DFT results

- Σ51 (117)[1-10] symmetric tilt grain boundary in fcc Cu, pulled along its normal at 0 K with the lateral lattice held, 48-site bicrystal 2.5 Å across at its narrowest with boundaries 12 Å apart, 450 eV cutoff, strain counted from the clean bicrystal's length, tension positive: r2SCAN normal stress σ at a strain of 0% -0.2 GPa, normal stress σ at a strain of 3% 5.2 GPa, normal stress σ at a strain of 6% 9.6 GPa, normal stress σ at a strain of 9% 13.4 GPa, normal stress σ at a strain of 12% 16.3 GPa, normal stress σ at a strain of 15% 16.7 GPa